Calculated properties

rev-vdW-DF2 with HSE06 band edges run on quartz (SiO₂) [P3₂21], Sb-on-Si substitution, chemical potentials referenced to the elemental phases (remark: not converged with the cell's size; not checked against measurements) finished: formation energy with Fermi level in mid gap = 6.49 eV, most stable charge with Fermi level in mid gap = -1 e
HSE06 run on ZrSiO₄ [I4₁/amd], Sb-on-Zr substitution, chemical potentials referenced to the elemental phases (remark: a hybrid suits this metal reservoir poorly; not checked against measurements) finished: formation energy with Fermi level in mid gap = 8.74 eV, most stable charge with Fermi level in mid gap = -1 e, formation energy with Fermi level at valence band top (charge +1) = 5.83 eV, formation energy with Fermi level at valence band top (charge -1) = 11.97 eV
rev-vdW-DF2 with HSE06 band edges run on tungstenite (WS₂) [P6₃/mmc], interstitial C atom, chemical potentials referenced to the elemental phases (remark: a lower state may be missing; not checked against measurements) finished: formation energy with Fermi level in mid gap = 3.43 eV, most stable charge with Fermi level in mid gap = -1 e
HSE06 run on beta-Ga2O3 [C2/m], F on O's site, on the 4i site with 3 Ga neighbours at a mean 1.91 Å, with the pure elements as reservoirs (remark: not checked against measurements) finished: formation energy with Fermi level in mid gap = -1.47 eV, most stable charge with Fermi level in mid gap = 1 e, formation energy with Fermi level at valence band top (charge +1) = -3.58 eV